DFT results

compound	method	remark	result
Zn0.1875Cd0.8125Se/Cd0.8125Mg0.1875S heterojunction, strained to InP (001)	HSE06+SOC	-	electron barrier from the first layer into the second 0.244 eV; hole barrier from the first layer into the second 0.731 eV; calculated first layer's gap 1.46 eV; calculated second layer's gap 2.43 eV
Ge/Si0.125Ge0.875 on Ge(110)	HSE06+SOC	-	electron barrier from the first layer into the second -0.0379 eV; hole barrier from the first layer into the second 0.0886 eV; calculated first layer's gap 0.716 eV; calculated second layer's gap 0.767 eV
AlAs0.0625Sb0.9375/In0.75Al0.25As on AlSb(110)	HSE06+SOC	-	electron barrier from the first layer into the second -1.34 eV; hole barrier from the first layer into the second 0.193 eV; calculated first layer's gap 1.52 eV; calculated second layer's gap 0.377 eV
In0.3125Al0.6875As0.1875P0.8125/GaAs heterojunction, strained to GaAs (001)	HSE06+SOC	-	electron barrier from the first layer into the second -0.0654 eV; hole barrier from the first layer into the second -0.694 eV; calculated first layer's gap 2.06 eV; calculated second layer's gap 1.30 eV
MgS0.125Se0.875/MgSe heterojunction, strained to MgS0.125Se0.875 (001)	HSE06+SOC	-	electron barrier from the first layer into the second -0.00168 eV; hole barrier from the first layer into the second -0.0433 eV; calculated first layer's gap 3.57 eV; calculated second layer's gap 3.53 eV
Al0.875Ga0.125P0.0625Sb0.9375/In0.25Al0.75As0.375Sb0.625 on InAs(001)	HSE06+SOC	-	electron barrier from the first layer into the second -0.0825 eV; hole barrier from the first layer into the second 0.107 eV; calculated first layer's gap 1.41 eV; calculated second layer's gap 1.44 eV
AgTaO3/PbTiO3 heterojunction, strained to SrTiO3 (001)	a dielectric-dependent hybrid+SOC	this method failed a lab check: barrier for electrons	electron barrier from the first layer into the second -0.308 eV
ZnO/Cd0.125Zn0.875O heterojunction, strained to In0.125Ga0.875N (0001)	HSE06+SOC	-	electron barrier from the first layer into the second -0.289 eV; calculated first layer's gap 2.47 eV; calculated second layer's gap 2.12 eV
MgS0.5625Se0.4375/Cd0.125Mg0.875Se heterojunction, strained to InP (110)	HSE06+SOC	-	electron barrier from the first layer into the second -0.177 eV; hole barrier from the first layer into the second -0.334 eV; calculated first layer's gap 3.67 eV; calculated second layer's gap 3.16 eV
Ge/Si0.46875Ge0.40625Sn0.125 heterojunction, strained to Ge (001)	HSE06+SOC	-	electron barrier from the first layer into the second -0.122 eV; hole barrier from the first layer into the second 0.196 eV; calculated first layer's gap 0.716 eV; calculated second layer's gap 0.790 eV
MgSe/GaSb heterojunction, strained to InAs0.75P0.25 (110)	HSE06+SOC	this method failed a lab check: barrier for electrons	electron barrier from the first layer into the second -0.0344 eV
Al0.125Ga0.875N/Al0.8125Ga0.1875N heterojunction, strained to Al0.125Ga0.875N (0001)	HSE06+SOC	-	electron barrier from the first layer into the second 0.873 eV; calculated first layer's gap 3.49 eV; calculated second layer's gap 4.73 eV
Si0.9375Ge0.0625/Si0.28125Ge0.71875 heterojunction, strained to Si (110)	HSE06+SOC	-	electron barrier from the first layer into the second 0.108 eV; hole barrier from the first layer into the second -0.707 eV; calculated first layer's gap 1.07 eV; calculated second layer's gap 0.469 eV
InP/In0.5Al0.5P heterojunction, strained to In0.75Al0.25P (001)	HSE06+SOC	-	electron barrier from the first layer into the second 0.316 eV; hole barrier from the first layer into the second 0.268 eV; calculated first layer's gap 1.41 eV; calculated second layer's gap 1.99 eV
In0.75Ga0.25As/In0.4375Al0.0625Ga0.5As0.875Sb0.125 heterojunction, strained to InP (001)	HSE06+SOC	-	electron barrier from the first layer into the second 0.207 eV; hole barrier from the first layer into the second -0.0704 eV; calculated first layer's gap 0.448 eV; calculated second layer's gap 0.585 eV
GaSb/Al0.875Ga0.125As0.125Sb0.875 heterojunction, strained to GaSb (001)	HSE06+SOC	-	electron barrier from the first layer into the second 0.409 eV; hole barrier from the first layer into the second 0.456 eV; calculated first layer's gap 0.589 eV; calculated second layer's gap 1.45 eV
InAs0.9375Sb0.0625/GaSb on GaSb(001)	HSE06+SOC	-	electron barrier from the first layer into the second 0.876 eV; hole barrier from the first layer into the second -0.495 eV; calculated first layer's gap 0.208 eV; calculated second layer's gap 0.589 eV
Si0.09375Ge0.90625/Cd0.25Mg0.75S0.75Se0.25 on GaAs(110)	HSE06+SOC	this method failed a lab check: barrier for electrons	electron barrier from the first layer into the second 0.0770 eV
InP/AlAs on In0.75Ga0.25P(001)	HSE06+SOC	-	electron barrier from the first layer into the second 0.309 eV; hole barrier from the first layer into the second 0.101 eV; calculated first layer's gap 1.41 eV; calculated second layer's gap 1.82 eV
GaAs0.625P0.375/In0.1875Al0.3125Ga0.5As0.8125Sb0.1875 heterojunction, strained to GaAs (001)	HSE06+SOC	-	electron barrier from the first layer into the second -0.0317 eV; hole barrier from the first layer into the second -0.356 eV; calculated first layer's gap 1.62 eV; calculated second layer's gap 1.23 eV
Zn0.875Cd0.125Se/Hg0.125Zn0.625Mg0.25Se heterojunction, strained to Zn0.875Cd0.125Se (001)	HSE06+SOC	-	electron barrier from the first layer into the second -0.178 eV; hole barrier from the first layer into the second 0.0687 eV; calculated first layer's gap 2.14 eV; calculated second layer's gap 2.03 eV
In0.625Ga0.375As0.875P0.125/In0.875Al0.125P heterojunction, strained to InP (001)	HSE06+SOC	-	electron barrier from the first layer into the second 0.480 eV; hole barrier from the first layer into the second 0.434 eV; calculated first layer's gap 0.659 eV; calculated second layer's gap 1.57 eV
AlAs0.1875Sb0.8125/AlSb heterojunction, strained to AlAs0.1875Sb0.8125 (001)	HSE06+SOC	-	electron barrier from the first layer into the second 0.0488 eV; hole barrier from the first layer into the second -0.145 eV; calculated first layer's gap 1.49 eV; calculated second layer's gap 1.40 eV
GaSb/In0.625Al0.0625Ga0.3125As heterojunction, strained to GaSb (001)	HSE06+SOC	-	electron barrier from the first layer into the second -0.777 eV; hole barrier from the first layer into the second 0.458 eV; calculated first layer's gap 0.589 eV; calculated second layer's gap 0.270 eV
Si0.5Ge0.5/Si0.1875Ge0.8125 heterojunction, strained to Si0.5Ge0.5 (001)	HSE06+SOC	-	electron barrier from the first layer into the second 0.173 eV; hole barrier from the first layer into the second -0.328 eV; calculated first layer's gap 0.968 eV; calculated second layer's gap 0.812 eV
Al0.4375Ga0.5625Sb/AlSb heterojunction, strained to In0.3125Ga0.6875Sb (001)	HSE06+SOC	-	electron barrier from the first layer into the second 0.200 eV; hole barrier from the first layer into the second 0.293 eV; calculated first layer's gap 0.914 eV; calculated second layer's gap 1.41 eV
In0.125Ga0.875As/Al0.0625Ga0.9375As0.8125P0.1875 on GaAs(001)	HSE06+SOC	-	electron barrier from the first layer into the second 0.284 eV; hole barrier from the first layer into the second 0.151 eV; calculated first layer's gap 1.09 eV; calculated second layer's gap 1.52 eV
In0.375Al0.25Ga0.375Sb/In0.1875Ga0.8125Sb heterojunction, strained to GaSb (110)	HSE06+SOC	-	electron barrier from the first layer into the second -0.201 eV; hole barrier from the first layer into the second -0.0301 eV; calculated first layer's gap 0.683 eV; calculated second layer's gap 0.452 eV
InP/In0.75Al0.125Ga0.125As heterojunction, strained to InP (001)	HSE06+SOC	-	electron barrier from the first layer into the second -0.296 eV; hole barrier from the first layer into the second -0.444 eV; calculated first layer's gap 1.38 eV; calculated second layer's gap 0.644 eV
Zn0.375Cd0.625Se/Hg0.375Cd0.4375Mg0.1875S0.375Se0.625 heterojunction, strained to InP (001)	HSE06+SOC	-	electron barrier from the first layer into the second -0.438 eV; hole barrier from the first layer into the second 0.0505 eV; calculated first layer's gap 1.62 eV; calculated second layer's gap 1.23 eV
β-Al0.5Ga1.5O3/β-AlIn0.5Ga0.5O3 heterojunction, strained to β-Ga2O3 (001)	a dielectric-dependent hybrid+SOC	-	electron barrier from the first layer into the second -0.211 eV; calculated first layer's gap 5.39 eV; calculated second layer's gap 5.14 eV
SrSnO3/YScO3 heterojunction, strained to YScO3 (001)	a dielectric-dependent hybrid+SOC	this method failed a lab check: barrier for electrons	electron barrier from the first layer into the second 3.03 eV